Computed values

We ran r2SCAN on Pd₂AlSn₄ (R3̄m) and found that its lightness in the CIE L*a*b* color space is 87, its CIELAB a* is -1, its CIELAB b* is 1 and its chroma (C*_ab) is 2.
We ran r2SCAN on Ba₃Al₂Sn₃ (Cmcm) and found that its lightness in the CIE L*a*b* color space is 75, its CIELAB a* is 1, its CIELAB b* is -4 and its chroma (C*_ab) is 5.
When CaSb2 (P21/m) is calculated with r2SCAN+rVV10, the lightness in the CIE L*a*b* color space is 79, the CIELAB a* is 1, the CIELAB b* is 2 and the chroma (C*_ab) is 2.
We ran r2SCAN on Y3Pd13B2 (P6/mmm) and found that its lightness in the CIE L*a*b* color space is 80, its CIELAB a* is 3, its CIELAB b* is 2 and its chroma (C*_ab) is 3.
When Sc₃CoAl₅ (Amm2) is calculated with r2SCAN, the lightness in the CIE L*a*b* color space is 78, the CIELAB a* is 0.00, the CIELAB b* is 1 and the chroma (C*_ab) is 1.
When NbRhP2 (Pnma) is calculated with r2SCAN, the lightness in the CIE L*a*b* color space is 73, the CIELAB a* is 0.00, the CIELAB b* is -3 and the chroma (C*_ab) is 3.
We ran r2SCAN on WNi₉Si₂ (P4/mmm) and found that its lightness in the CIE L*a*b* color space is 83, its CIELAB a* is 2, its CIELAB b* is 3 and its chroma (C*_ab) is 4.
When SrLaMg₄ (F4̄3m) is calculated with r2SCAN, the lightness in the CIE L*a*b* color space is 85, the CIELAB a* is 3, the CIELAB b* is 18 and the chroma (C*_ab) is 18.
We ran r2SCAN on La2Pd6Zn (P-3m1) and found that its lightness in the CIE L*a*b* color space is 76, its CIELAB a* is 0.00, its CIELAB b* is -1 and its chroma (C*_ab) is 1.
We ran r2SCAN on YCuGa₂ (Cmcm) and found that its lightness in the CIE L*a*b* color space is 80, its CIELAB a* is -3, its CIELAB b* is 6 and its chroma (C*_ab) is 6.
When TiPd₄Au (Cmme) is calculated with r2SCAN, the lightness in the CIE L*a*b* color space is 85, the CIELAB a* is -2, the CIELAB b* is 1 and the chroma (C*_ab) is 2.
We ran r2SCAN on Ti₃C₂S (P6₃/mmc) and found that its lightness in the CIE L*a*b* color space is 71, its CIELAB a* is 4, its CIELAB b* is 2 and its chroma (C*_ab) is 4.